Computed values

| Compound | Space group | Theory | Conduction-band effective mass [mₑ] |
|---|---|---|---|
| K2BaNpTe4 | P2/m | r²SCAN+rVV10 | 5.90 |